First-principles data

LaAlC (Cmcm, no. 63) by HSE06 => density of states within about 0.2 eV of the Fermi level 0.128 states/eV per atom
Mg3Si2GeP6 (C2) by SevenNet-l3i5 (machine-learned potential) => lowest optical phonon at the zone centre (negative if imaginary) 83.76 cm⁻¹
Cu5Ga (Cmmm, no. 65) by PBEsol => elastic Debye temperature 340.3 K
La2Zr2Se7 (Fd-3m, no. 227) by HSE06 => volume 28.3 Å³ per atom
C3H3N7S3 (P-1, no. 2), under 4.5 GPa pressure by rVV10 (remark: doubtful: the gap is so narrow that the bands may be inverted) => hole mass (harmonic mean over directions) 1.783 m_e
SnPb3O6 (R3, no. 146) by optPBE-vdW => bulk modulus 49 GPa
Pd2CdAuZn (Cmcm, no. 63) by PET-OMat-S (machine-learned potential) => lowest optical phonon at the zone centre (negative if imaginary) 50.91 cm⁻¹
PtPd2Al (Fmmm, no. 69) by HSE06 (remark: doubtful: it includes the strain energy of another functional's geometry) => formation energy -0.82 eV per atom
HfTaSeTe3 (Pm, no. 6) by rVV10 (remark: without LO-TO splitting) => highest zone-center phonon 200 cm⁻¹
Ti3NbC2N2 (R3m, no. 160) by rev-vdW-DF2 => density of states within about 0.2 eV of the Fermi level 0.380 states/eV per atom
Ca3HgO (Pm-3m), on the lattice of Ca3ZnO by LDA => density of states within about 0.2 eV of the Fermi level 0.669 states/eV per atom
In2ZrI6 (R-3, no. 148) by HLE17 (remark: doubtful) => hole mass (harmonic mean over directions) 0.906 m_e
Ba2HfSe4 (P2_1/m, no. 11), shear strain of +1.12% between the [100] and [010] directions by r2SCANh => calculated smallest direct gap 3.097 eV
Lu4ZrSn3O14 (R-3m, no. 166), lattice fixed to that of Lu4Sn3GeO14 by r2SCAN => electron effective mass 0.43 electron masses
Sc2In2AlN5 (R3m, no. 160), R3m chemical order, 12% hetero-pairs by r2SCAN => calculated band gap 1.88 eV
Hf3Pd2Al3 (P-62m, no. 189), -3% strain applied along the [1-100] axis by r2SCAN+rVV10 => density of states within about 0.2 eV of the Fermi level 0.506 states/eV per atom